unimolecular rate theory on CCSD(T)//PBE0-D3(BJ) gives gaseous IrO3 (10 Pa in 100 Pa of N2) (remark: the same calculation in ωB97M-V missed its lab check on main-group rates; the program warned about an electronic state) a decadic logarithm of the maximum total rate coefficient for single-step unimolecular decomposition in s⁻¹ at 100 °C of -43.7, a decadic logarithm of the maximum total rate coefficient for single-step unimolecular decomposition in s⁻¹ at 200 °C of -31.8, a decadic logarithm of the maximum total rate coefficient for single-step unimolecular decomposition in s⁻¹ at 300 °C of -24.2 and a decadic logarithm of the maximum total rate coefficient for single-step unimolecular decomposition in s⁻¹ at 400 °C of -18.8.

unimolecular rate theory on CCSD(T)//PBE0-D3(BJ) predicts that gaseous CoF2 (10 Pa in 100 Pa N$_{2}$) (remark: the same calculation in ωB97M-V missed its lab check on main-group rates; the program warned about an electronic state; a large T1 diagnostic) has a decadic logarithm of the maximum total rate coefficient for single-step unimolecular decomposition in s⁻¹ at 100 °C of -65.4, a decadic logarithm of the maximum total rate coefficient for single-step unimolecular decomposition in s⁻¹ at 200 °C of -49.2, a decadic logarithm of the maximum total rate coefficient for single-step unimolecular decomposition in s⁻¹ at 300 °C of -38.8 and a decadic logarithm of the maximum total rate coefficient for single-step unimolecular decomposition in s⁻¹ at 400 °C of -31.4.

unimolecular rate theory on CCSD(T)//PBE0-D3(BJ) predicts that gaseous CH2CCHNH2 (10 Pa in 100 Pa N$_{2}$) (remark: the same calculation in ωB97M-V missed its lab check on main-group rates; faster routes may be missing) has a decadic logarithm of the maximum total rate coefficient for single-step unimolecular decomposition in s⁻¹ at 100 °C of -26.3, a decadic logarithm of the maximum total rate coefficient for single-step unimolecular decomposition in s⁻¹ at 200 °C of -16.9, a decadic logarithm of the maximum total rate coefficient for single-step unimolecular decomposition in s⁻¹ at 300 °C of -11.0, a decadic logarithm of the maximum total rate coefficient for single-step unimolecular decomposition in s⁻¹ at 400 °C of -6.9 and a temperature at which the maximum estimate of the total one-step unimolecular dissociation rate reaches 0.01 s⁻¹ of 595 °C.

unimolecular rate theory on r2SCAN-D4//PBE0-D3(BJ) gives gaseous cyclo[C(CO)CHCHCHCH] (10 Pa in 100 Pa N$_{2}$) (remark: the same calculation in ωB97M-V missed its lab check on main-group rates; faster routes may be missing; the fastest channel needs a change of spin, so may be far slower) a decadic logarithm of the maximum total rate coefficient for single-step unimolecular decomposition in s⁻¹ at 100 °C of -26.0, a decadic logarithm of the maximum total rate coefficient for single-step unimolecular decomposition in s⁻¹ at 200 °C of -16.5, a decadic logarithm of the maximum total rate coefficient for single-step unimolecular decomposition in s⁻¹ at 300 °C of -10.4 and a decadic logarithm of the maximum total rate coefficient for single-step unimolecular decomposition in s⁻¹ at 400 °C of -6.2.